Calculated properties

According to r2SCAN, the (31-1) facet of CeCoGa intermetallic [C2/m] (treated as non-magnetic) has an E_surf of 1.2 J/m^2.
At the r2SCAN level, the SbAs2Se6(110) surface [C2/c] (remark: perhaps lowered by a distortion) shows an E_surf of 0.1 J/m^2.
According to r2SCAN, the (110) facet of silver copper aluminum sulfide (AgCuAl2S4) [I-4] has an E_surf of 0.8 J/m^2.
According to r²SCAN+rVV10, the Zn2TeS(001) surface [I-42d] has an E_surf of 0.7 J/m^2.